With r2SCAN+rVV10, we obtain for one Ne atom in amorphous SiOCN network in which 11% of the atoms are hydrogen (simulation cell Si₄₀O₄₀N₁₈C₁₀H₁₄) (most favorable site in one cell, center to nearest glass atom 2.65 Å before insertion, shortest contact after insertion 2.65 Å for Ne–H, no thermal motion) (remark: the glass is a bond-switching model) a highest harmonic vibrational wavenumber of the guest in the rigid glass of 50 cm-1 and an ω_harm of the guest (2nd highest mode, fixed host) of 40 cm-1.
With r2SCAN+rVV10, we obtain for one Xe atom in F-doped silicon oxide (SiOF) with 7 at.% F (amorphous Si₃₆F₈O₆₈ model) (at the transition state in the bottleneck of one simulation cell, centered 2.28 Å from the nearest atom of the unperturbed glass, shortest contact Xe···O 3.02 Å) (remark: the glass is a bond-switching model) a highest harmonic vibrational wavenumber of the guest in the rigid glass of 120 cm-1 and an ω_harm of the guest (2nd highest mode, fixed host) of 80 cm-1.
With r2SCAN+rVV10, we obtain for one H2O molecule in a-Ta₂O₅ (at the transition state in the bottleneck of one simulation cell, centered 1.58 Å from the nearest atom of the unperturbed glass, shortest contact H···O 1.45 Å) (remark: a learned potential made the glass; bonds of the glass change; for the intact gas, which may also react with the glass; the gas reacts beyond the saddle; one of the path's saddles is unconfirmed, so the barrier may be too low; a lower path may be missing) a 7th highest guest harmonic frequency in the frozen-host approximation of 510 cm-1 and a 8th highest guest harmonic frequency in the frozen-host approximation of 380 cm-1.
With r2SCAN+rVV10, we obtain for one CH4 molecule in a-SiCN:H with 21 at.% H (modeled as Si₄₆N₃₂C₂₆H₂₈) (at one cell's bottleneck, in a ring of 7 Si, 2 C and 5 N atoms, centred 0.42 Å from the nearest atom of the undisturbed glass, closest contact H to Si 1.86 Å, at the transition state) (remark: the glass is a bond-switching model; bonds of the glass change; for the intact gas, which may also react with the glass) a highest harmonic vibrational wavenumber of the guest in the rigid glass of 3420 cm-1, an ω_harm of the guest (2nd highest mode, fixed host) of 3210 cm-1, a 3rd highest guest harmonic frequency in the frozen-host approximation of 3140 cm-1, a 4th highest guest harmonic frequency in the frozen-host approximation of 3030 cm-1, a 5th highest guest harmonic frequency in the frozen-host approximation of 1650 cm-1 and a 6th highest guest harmonic frequency in the frozen-host approximation of 1510 cm-1.
Calculations on one NH3 molecule in Si₂₇C₁₈O₄₅H₅₄ model of organosilicate glass (SiCOH) with a methyl-to-silicon ratio of 2:3 (static geometry at the minimum-energy site of one simulation cell, centre 2.11 Å from the closest atom of the guest-free glass, closest contact H···H = 2.22 Å) with r2SCAN+rVV10 (remark: the glass is a bond-switching model) yield a 7th highest guest harmonic frequency in the frozen-host approximation of 230 cm-1, a 8th highest guest harmonic frequency in the frozen-host approximation of 210 cm-1, a 9th highest guest harmonic frequency in the frozen-host approximation of 170 cm-1, a 10th highest guest harmonic frequency in the frozen-host approximation of 140 cm-1 and a 11th highest guest harmonic frequency in the frozen-host approximation of 120 cm-1.
Calculations on one Xe atom in a-SiCN:H with 39 at.% H (modeled as Si₃₆N₂₂C₂₈H₅₄) (saddle-point configuration, bottleneck ring of one model cell (13 Si, 10 C, 3 N), center-to-nearest-atom distance 1.63 Å in the undisturbed glass, minimum contact distance 2.60 Å (Xe···H)) with r2SCAN+rVV10 (remark: the glass is a bond-switching model) yield a highest harmonic vibrational wavenumber of the guest in the rigid glass of 130 cm-1 and an ω_harm of the guest (2nd highest mode, fixed host) of 100 cm-1.
Calculations on one H2O molecule in a-HfSiO₄ (most favorable site in one cell, center to nearest glass atom 2.46 Å before insertion, shortest contact after insertion 1.72 Å for H–O, no thermal motion) with r2SCAN+rVV10 (remark: a learned potential made the glass; for the intact gas, which may also react with the glass) yield a highest harmonic vibrational wavenumber of the guest in the rigid glass of 3590 cm-1, an ω_harm of the guest (2nd highest mode, fixed host) of 3090 cm-1, a 3rd highest guest harmonic frequency in the frozen-host approximation of 1630 cm-1, a 4th highest guest harmonic frequency in the frozen-host approximation of 930 cm-1, a 5th highest guest harmonic frequency in the frozen-host approximation of 770 cm-1 and a 6th highest guest harmonic frequency in the frozen-host approximation of 430 cm-1.
With r2SCAN+rVV10, we obtain for one NH3 molecule in low-k organosilicate glass (SiCOH) with a 1:3 CH3:Si ratio (Si₃₀C₁₀O₅₅H₃₀ supercell) (most favorable site in one cell, center to nearest glass atom 2.63 Å before insertion, shortest contact after insertion 2.51 Å for H–O, no thermal motion) (remark: the glass is a bond-switching model) a highest harmonic vibrational wavenumber of the guest in the rigid glass of 3550 cm-1, an ω_harm of the guest (2nd highest mode, fixed host) of 3550 cm-1, a 3rd highest guest harmonic frequency in the frozen-host approximation of 3430 cm-1, a 4th highest guest harmonic frequency in the frozen-host approximation of 1650 cm-1, a 5th highest guest harmonic frequency in the frozen-host approximation of 1640 cm-1 and a 6th highest guest harmonic frequency in the frozen-host approximation of 1060 cm-1.
With r2SCAN+rVV10, we obtain for one Kr atom in a-Si₄O₅N₂ (most favorable site in one cell, center to nearest glass atom 2.68 Å before insertion, shortest contact after insertion 2.88 Å for Kr–O, no thermal motion) (remark: a learned potential made the glass) a highest harmonic vibrational wavenumber of the guest in the rigid glass of 140 cm-1, an ω_harm of the guest (2nd highest mode, fixed host) of 60 cm-1 and a 3rd highest guest harmonic frequency in the frozen-host approximation of 50 cm-1.
Calculations on one triplet O2 molecule in amorphous Si2N2O (at one cell's lowest site, centred 2.31 Å from the nearest atom of the undisturbed glass, closest contact O to O 2.48 Å, at rest) with r2SCAN+rVV10 (remark: a learned potential made the glass; the search can miss sites where the gas takes an electron or reacts) yield a highest harmonic vibrational wavenumber of the guest in the rigid glass of 1590 cm-1, an ω_harm of the guest (2nd highest mode, fixed host) of 270 cm-1, a 3rd highest guest harmonic frequency in the frozen-host approximation of 230 cm-1, a 4th highest guest harmonic frequency in the frozen-host approximation of 180 cm-1, a 5th highest guest harmonic frequency in the frozen-host approximation of 160 cm-1 and a 6th highest guest harmonic frequency in the frozen-host approximation of 60 cm-1.
With r2SCAN+rVV10, we obtain for one Kr atom in a-ZrO₂ (at the top of the barrier for crossing a ring of 5 Zr and 5 O at one periodic cell's bottleneck, centred 1.68 Å from the nearest atom of the undisturbed structure, closest gas–glass contact Kr–O 2.55 Å) (remark: a learned potential made the glass; bonds of the glass change; a lower path may be missing) a highest harmonic vibrational wavenumber of the guest in the rigid glass of 220 cm-1 and an ω_harm of the guest (2nd highest mode, fixed host) of 200 cm-1.
Calculations on one H2O molecule in amorphous SiO₂ network averaging 1/6 OH group per Si atom (model stoichiometry Si₃₆O₇₅H₆) (most favorable site in one cell, center to nearest glass atom 1.99 Å before insertion, shortest contact after insertion 1.74 Å for O–H, no thermal motion) with r2SCAN+rVV10 (remark: the glass is a bond-switching model) yield a highest harmonic vibrational wavenumber of the guest in the rigid glass of 3740 cm-1, an ω_harm of the guest (2nd highest mode, fixed host) of 3570 cm-1, a 3rd highest guest harmonic frequency in the frozen-host approximation of 1640 cm-1, a 4th highest guest harmonic frequency in the frozen-host approximation of 720 cm-1, a 5th highest guest harmonic frequency in the frozen-host approximation of 560 cm-1 and a 6th highest guest harmonic frequency in the frozen-host approximation of 430 cm-1.
Calculations on one H2 molecule in amorphous Ga2O3 (at one cell's bottleneck, in a ring of 4 Ga and 4 O atoms, centred 1.98 Å from the nearest atom of the undisturbed glass, closest contact H to O 1.89 Å, at the transition state) with r2SCAN+rVV10 (remark: a learned potential made the glass; for the intact gas, which may also react with the glass) yield a highest harmonic vibrational wavenumber of the guest in the rigid glass of 4280 cm-1, an ω_harm of the guest (2nd highest mode, fixed host) of 1030 cm-1, a 3rd highest guest harmonic frequency in the frozen-host approximation of 960 cm-1, a 4th highest guest harmonic frequency in the frozen-host approximation of 750 cm-1 and a 5th highest guest harmonic frequency in the frozen-host approximation of 610 cm-1.
With r2SCAN+rVV10, we obtain for one N2 molecule in amorphous SiO2 of low density (at one cell's bottleneck, in a ring of 8 Si and 8 O atoms, centred 2.37 Å from the nearest atom of the undisturbed glass, closest contact N to O 2.64 Å, at the transition state) (remark: the glass is a bond-switching model) a highest harmonic vibrational wavenumber of the guest in the rigid glass of 2490 cm-1, an ω_harm of the guest (2nd highest mode, fixed host) of 260 cm-1, a 3rd highest guest harmonic frequency in the frozen-host approximation of 230 cm-1, a 4th highest guest harmonic frequency in the frozen-host approximation of 150 cm-1 and a 5th highest guest harmonic frequency in the frozen-host approximation of 120 cm-1.
With r2SCAN+rVV10, we obtain for one Xe atom in a-BN with sp² hybridization (most favorable site in one cell, center to nearest glass atom 2.82 Å before insertion, shortest contact after insertion 3.09 Å for Xe–N, no thermal motion) (remark: the glass is a bond-switching model) a highest harmonic vibrational wavenumber of the guest in the rigid glass of 120 cm-1, an ω_harm of the guest (2nd highest mode, fixed host) of 80 cm-1 and a 3rd highest guest harmonic frequency in the frozen-host approximation of 50 cm-1.
With r2SCAN+rVV10, we obtain for one CH4 molecule in organosilicate glass (SiCOH) with 25% of its bridges as Si-CH₂-Si (Si₃₂C₁₆O₄₈H₃₂ model) (at the transition state in the bottleneck of one cell, centered 1.63 Å from the nearest atom of the unperturbed glass, shortest contact H···H 1.97 Å) (remark: the glass is a bond-switching model; one of the path's saddles is unconfirmed, so the barrier may be too low) a 13th highest guest harmonic frequency in the frozen-host approximation of 240 cm-1 and a 14th highest guest harmonic frequency in the frozen-host approximation of 130 cm-1.